First-principles data

Within r²SCAN, for its lowest face, Ac₃ThBi₄ in Pm3̄m is found to have a γs of 0.50 J m⁻² and a work function of 3.18 eV.